First-principles data

trigonal GaAlAsSb in P3m1, #156, (0001) plane strained biaxially by +2% by MACE-MPA-0+D3(BJ) (machine-learned potential) => volume 26.3 Å³ per atom